Calculated properties

P on Si's site next to a vacancy of Si in 4H-SiC (space group P63mc) (4H polytype, charge -1, Cs symmetry) was studied in PBEsol at r²SCAN's lattice, where its d_min(P–C) at the defect equals 1.702 Å.